HfO$_{2}$ (polar orthorhombic, No. 29) doped with La and P on 6.25% and 6.25% of the cation sites respectively, zero stress, single Hf$_{28}$La$_{2}$P$_{2}$O$_{64}$ SQS, lowest-energy unconstrained switching path found, 32 f.u. reversed / HSE06 on r2SCAN+rVV10 geometries (remark: the polar phase is strongly distorted) / theoretical band gap (at the transition state): 5.62 eV
Mn_Ru in the outermost atomic layer of Ru(10$\bar{1}$1) / RPBE on rescaled rev-vdW-DF2 geometries (remark: the same calculation in rev-vdW-DF2 missed its lab check on pure metals) / substitutional formation energy referenced to a free Mn atom and solid Ru: -3.61 eV / solute segregation energy (zero at the corresponding site 4.4 Å deep, negative where this site is more stable): -0.40 eV
monoclinic hafnium oxide (#14), C–Ca complex (C$_{\mathrm{O}}$–Ca$_{\mathrm{Hf}}$), charge 0, spin 1, on the O site with 3 Hf at a mean 2.08 Å, about C1 symmetry, nucleus: O with 3 Hf at 2.02 to 2.10 Å, 2.67 Å from the atom with the most spin / r2SCAN on HSE06 geometries (remark: the sign means little, as η is near 1) / eQV_zz/h at the ¹⁷O nucleus: -0.67 MHz
the reaction AlH(CH3)2* → AlH(CH3)* + CH3* on Al-terminated Al3Ti(110) precovered with 3.6 N(CH3)2 per nm², 1.4 nm² cell / rev-vdW-DF2 (remark: this method puts whole depositions too far uphill; the layer rearranges into a higher form than its reference, and a lower one may exist; an adsorbed state may be short-lived; it may split as it lands) / reaction energy with each species adsorbed separately: -0.46 eV
gaseous SiMe3F, name: fluorotrimethylsilane / binary-encounter-Bethe (BEB) theory on G0W0 levels//ωB97X-D3(BJ) (remark: this method missed its lab check) / maximum total electron ionization cross section σ$_{max}$: 13.3 Å²
a-InGaZnO (In:Ga:Zn = 2:1:1), O atom (bonded to 3 In; 3.82 Å from the defect) at an O vacancy (charge 0; the missing O was bonded to 1 In and 2 Ga; nearest metals In at 1.6 Å, Ga at 1.7 Å, Ga at 2.2 Å, Zn at 3.4 Å and Zn at 3.5 Å) / LAK on r2SCAN geometries (remark: such values missed their lab check; a learned potential made the glass) / NQCC C_Q for ¹⁷O: 4.04 MHz
cubic Ag (silver) (#225), Sc substituting for Ag at the (111) coherent twin boundary, relative to the bulk site / r2SCAN (VASP) (remark: not checked against measurements) / E$_{site}$ at d = 0.0 Å from the fault center (hexagonal layer): 0.003 eV / E$_{site}$ at d = 2.4 Å from the fault center (cubic layer): -0.004 eV / E$_{site}$ at d = 4.8 Å from the fault center (cubic layer): 0.000 eV
bare θ-TaN(0001), ending in Ta, C atom (in C5HF6O2; bonded to H and 2 C, and to 2 Ta of the surface) of reacted hexafluoroacetylacetone (enol) (split into C5HF6O2 (on Ta) and H (on Ta)), coverage 1.12 per nm² / PBEsol ΔSCF on r2SCAN+rVV10 geometries (remark: its lab check passed, but had no case like this; the surface is metastable, as it has a lower form; other products may be lower) / binding energy of the C 1s photoemission line (zero at the Fermi level, calibrated using one measured line): 284.83 eV
bare (110) face of InP, surface In atom (bonded to 3 P, and to C of the adsorbate; level with the adsorbate-free surface's top heavy atom) beside the adsorbed product of the step AlMe3 → AlMe2* + Me*, surface concentration Γ = 0.68 nm⁻² / r2SCAN on r2SCAN+rVV10 geometries (remark: the product may have lower forms) / ground-state q$_{Bader}$(In): 1.03 e / Bader charge on In in the core-hole state, including the charge of the hole: 1.20 e
reaction Rh(C2H4)2(acac)* → Rh(C2H4)2* + acac* on Rh(111) precovered with 11.4 Al per nm², 1.57 nm² cell, acac: acetylacetonate / RPBE//rev-vdW-DF2 (remark: the layer has a lower arrangement that the search missed; the surface itself rearranges; the search may have missed a lower arrangement of the layer) / transition-state energy referenced to the vapour-phase reactant: -1.90 eV
cubic RhAl (rhodium aluminide) (#221), Ni diffusion via vacancies, Rh-site substitutional–vacancy pair, vacancy also on the Rh site / optB86b-vdW on r2SCAN geometries (remark: the same calculation in r2SCAN missed its lab check; an upper bound) / activation energy of diffusion at a fixed vacancy concentration: 3.21 eV
bixbyite indium oxide, Si–O complex (Si$_{\mathrm{In}}$–O$_{\mathrm{i}}$), charge -1, C1 symmetry, local vibrational mode: the 6th highest of 6 found about its light atoms / r2SCAN meta-GGA (remark: further local modes may be missing; may lie within the host's longitudinal optical band) / mode kinetic energy fraction on O at 2.48 Å from the defect's O: 0.40 / proportion of the vibrational mode's kinetic energy localised on the oxygen of the defect: 0.18 / mode kinetic energy fraction on O at 2.62 Å from the defect's O: 0.06 / proportion of the vibrational mode's kinetic energy localised on the silicon of the defect: 0.03 / modal KE fraction (O neighbour, 1.66 Å from defect Si): 0.02